First-principles data

Calculations on tetragonal Sr2MgAg3Al4 (space group P-4m2) with r2SCAN yield a nearest neighbours (Ag–Al) of 2.63 Å, a nearest neighbours (Mg–Al) of 2.77 Å and a nearest neighbours (Sr–Al) of 3.40 Å.
Calculations on rhombohedral ordered Ba0.5Ca0.5InCl3 (space group R3) with r²SCAN+rVV10 shifted to the HSE06 gap yield a refractive index at long wavelengths of 1.90, an electronic permittivity of 3.62, a refractive index at 589 nm of 1.97, a birefringence at long wavelengths of 0.007, a birefringence at 589 nm of 0.018 and a Abbe number of 18.
With r2SCAN, we obtain for BeCdSi2As4 (space group I-4) a distance to the next valence band of 0.00 eV.
Calculations on triclinic C16H14O7 (space group P-1) with HSE06 yield a theoretical least direct gap of 2.60 eV and a theoretical band gap with spin-orbit coupling of 2.57 eV.
Calculations on monoclinic Ba8Pd3Pt2 (space group C2/m) with r2SCAN yield a volume of 42 Å³ per atom.
With r²SCAN+rVV10, we obtain for Ca4YTe5 (space group I4/mmm) a nearest neighbours (Y–Te) of 3.10 Å and a nearest neighbours (Ca–Te) of 3.14 Å.
With r2SCAN, we obtain for orthorhombic Ti5Ta2Nb (space group Fmm2) a plasma frequency of 4.14 eV, a rms Fermi velocity of 3.11 ×10⁵ m/s, a resistivity times mean free path of 9.51 ×10⁻¹⁶ Ω m², a lowest plasma frequency of 3.98 eV, a highest plasma frequency of 4.25 eV and a resistivity times mean free path along best axis of 9.11 ×10⁻¹⁶ Ω m².
With r²SCAN+rVV10, we obtain for monoclinic Ba3Th2ZrAs6 (space group C2/m) a mean Bader basin volume (Ba) of 28.0 Å³, a mean Bader basin volume (Th) of 23.5 Å³, a mean Bader basin volume (Zr) of 15.7 Å³ and a mean Bader basin volume (As) of 35.6 Å³.